hydroxylated (0001) slab of hexagonal La2O3 (OH coverage: 10.0 nm⁻²), C atom (bonded to H and 2 O, and to O of the surface) of intact adsorbed HCOOH, adsorbed at a surface density of 0.83 × 10¹⁴ per cm²
functional: r2SCAN ΔSCF on r2SCAN+rVV10 geometries
remark: its lab check passed, but had no case like this; one of several forms of this termination; the surface is metastable, as it has a lower form; at best metastable, as a reacted form is lower; a bond of the surface opens; a little less sure, as it converged slowly
BE(C 1s) relative to E_vac of the surface prior to adsorption (single-line experimental calibration): 292.70 eV

the reaction Ru(chd)(CO)3* → Ru(cyclo[CH2CHCHCHCHCH])(CO)3* + H* on Ru(10-15) precovered with 11.8 H per nm², 1.69 nm² cell, chd: 1,3-cyclohexadiene
functional: harmonic transition-state theory on r2SCAN+rVV10//rev-vdW-DF2
remark: the same calculation in rev-vdW-DF2 missed its lab check on clean surfaces' barriers; an adsorbed state may be short-lived; may be too fast, as any rise to the separated fragments isn't counted
log10(k_1/s⁻¹), forward step, T = 200 °C: 8.9
log10(k_1/s⁻¹), forward step, T = 300 °C: 9.8
log10(k_1/s⁻¹), forward step, T = 400 °C: 10.4